Simulation summary

1. AlCl3 adsorbed on the Al-terminated Al3Ti(110) surface pre-covered by 15.0 F nm⁻², 1.4 nm² cell: rev-vdW-DF2 (remark: this method missed its lab check on clean surfaces; the surface itself rearranges; the layer rearranges into a lower form than its reference; an adsorbed state may be short-lived; may include a further rebuilding of the surface; it binds differently on the clean surface) ΔΔE_ads vs. clean surface (positive = weaker binding) 1.00 eV
2. bilayer of α-In2Se3-type In2Te3 (fourfold side down) midway between AbBcA BcCaB and AbBcA CaAbC stacking, sites lettered from the bottom, anions in capitals: optB86b-vdW (remark: not checked against measurements; rough, as the gap is nearly or fully closed; a layer's own planes slip at some shifts, so it may keep its form only by symmetry; sensitive to the choice of valence shells) interlayer spacing d (between the facing atomic planes) 3.289 Å
3. osmium monosilicide (Pm-3m), free-standing 2.91 nm thick (110) film, 14 atomic layers, 300 K, current along [1-10]: PBEsol + non-self-consistent spin-orbit coupling on rescaled r2SCAN geometries (remark: not checked against measurements) ballistic conductance per unit width 11.1 G₀/nm, Sharvin conductance per unit cross section G_Sh/A 0.295 ×10¹⁵ S/m², ratio of ballistic conductance per cross-sectional area to that of the bulk 0.862, relative conductivity σ/σ_bulk (constant-τ approximation, same τ for both) 0.468
4. HZO (Pc), H_i-W_Hf pair, net spin 1 μB at charge +2 and 2 μB at charge +1, in a metastable form at charge +1: r²SCAN (remark: the pair isn't bound at some charges; the host also self-traps holes; such barriers missed their lab check, and real ones can be far lower) classical hole capture barrier at charge +1 from the configuration coordinate diagram 0.99 eV, Marcus barrier for valence-band hole capture by the +1 charge state 0.93 eV
5. the reaction NH3* → NH2* + H* on Ru(10-15) precovered with 8.9 NH per nm², 1.35 nm² cell: RPBE//rev-vdW-DF2 (remark: not checked against measurements) reaction energy relative to isolated adsorbed species, without coadsorbate interactions -0.29 eV
6. gallium nitride, Mo_i defect, charge +3, spin 3/2, about Cs symmetry, nucleus: Ga with 4 N at 1.91 to 2.02 Å, 2.81 Å from the atom with the most spin: DD-PBE0 on HSE06 geometries (remark: the sign means little, as η is near 1) ⁶⁹Ga quadrupolar coupling constant C_Q 26.9 MHz
7. amorphous In-Ga oxide (In:Ga = 1:1), In atom (bonded to 6 O; 2.52 Å from the defect) at an O vacancy holding two H (charge +2; as one H on metal and a hydroxyl; the missing O was bonded to 2 In and 2 Ga; nearest metals Ga at 2.0 Å, In at 2.3 Å, Ga at 2.3 Å, In at 3.0 Å and In at 3.3 Å): HSE06 on r2SCAN geometries (remark: such values missed their lab check, which had only other elements; a learned potential made the glass) ¹¹⁵In quadrupolar coupling constant C_Q 113 MHz
8. silicon, N_i-Ge_Si pair, net spin 1 μB at charge 0 and 0 μB at charge -1, in a metastable form at charge 0: DD-r2SCAN E(-/0) - E_VBM 0.34 eV, E_CBM - E(-/0) 0.80 eV
9. bare Mo(110), band of the C-C stretch of CH3 bonded to C (mixed with the rock of CH3 bonded to C; O-C stretch of CH bonded to two C and O; the lower in wavenumber of 2 such; one mode per cell) at the reacting site after the step AlMe2(OiPr) → AlMe(OiPr)* + Me*, 1.1 nm² cell: r2SCAN+rVV10 (remark: the product may have lower forms) average interatomic distance in the bonds that stretch 1.510 Å, Cartesian force constant of the bonded pair projected onto the bond axis 19.0 eV/Å², share of the assigned vibration in the band 36 %
10. (001)-oriented anatase TiO2 after surface hydroxylation (4.7 × 10¹⁴ terminal OH groups/cm²), C atom (in C7H11NTi; bonded to H, 2 C and Ti; one of 5 alike) of the adsorbed product of the step O-H* + O-Ti(C5H5)(NMe2)2* → (O)2Ti(C5H5)(NMe2)* + HNMe2 (earlier: TiCp(NMe2)3 binds at O-H and loses NMe2 as HNMe2), coverage 0.78 per nm²: r2SCAN ΔSCF on r2SCAN+rVV10 geometries (remark: its lab check passed, but had no case like this; the real surface's full reconstruction is left out; the product may have lower forms) BE(C 1s) relative to E_vac of the surface prior to adsorption (single-line experimental calibration) 289.76 eV
11. platinum dialuminide (Fm-3m), fluorite-type structure, under a constant hydrostatic pressure of 8 GPa, in tension along [100], other stresses relaxed, stress and strain counted from the hydrostatic state: r²SCAN (remark: past the first instability in r2SCAN) tensile Cauchy stress σ at a strain of 55% 46.9 GPa, tensile Cauchy stress σ at a strain of 57.5% 47.0 GPa, tensile Cauchy stress σ at a strain of 60% 46.7 GPa, tensile Cauchy stress σ at a strain of 62.5% 46.1 GPa, tensile Cauchy stress σ at a strain of 65% 45.0 GPa
12. amorphous In-Ga-Zn oxide (In:Ga:Zn = 1:1:2), O atom (of a hydroxyl; neighbours Ga at 1.90 Å (which has 4 O), Zn at 2.07 Å (5 O); H at 0.978 Å; 0.98 Å from the defect) at interstitial H (charge +1; as a hydroxyl; nearest metals Ga at 2.4 Å, Zn at 2.6 Å, Zn at 2.8 Å, Ga at 2.8 Å and In at 3.0 Å), 1 eV broadening, energy scale calibrated to ZnO's measured peak: r2SCAN with a full core hole (remark: such values missed their lab check; a learned potential made the glass) O K-edge absorption onset at a cross section of 0.25 Mb 534.06 eV, centroid energy of the O K-edge absorption spectrum between 528 and 548 eV 539.12 eV, oxygen K-shell absorption peak energy E_p (only peak) 537.2 eV